Simulation summary

formula, case, method, remark, quadrupole coupling C_Q of ¹⁷O [MHz]
amorphous InGaZnO4 of low density (4.75 g/cm³), "O atom (bonded to 1 In, 1 Ga and 1 Zn; 3.06 Å from the defect) at an O vacancy (charge 0; the missing O was bonded to 2 In and 1 Ga; nearest metals In at 1.7 Å, Ga at 1.7 Å, In at 1.8 Å, Zn at 3.4 Å and In at 3.8 Å)", HSE06 on r2SCAN geometries, "such values missed their lab check; a learned potential made the glass; the sign means little, as η is near 1", -5.07
amorphous In-Ga-Zn oxide (In:Ga:Zn = 4:1:1), "O atom (bonded to 1 In and 2 Ga at 1.83 to 2.11 Å), defect-free, quenched sample 2", LAK on r2SCAN geometries, such values missed their lab check; a learned potential made the glass, 3.97